formula  symmetry  functional  energy relative to the I-42m order [meV/atom]
Cu₂CdTiSe₄  Amm2, No. 38  PET-MAD-S 1.6 (machine-learned potential)  61.00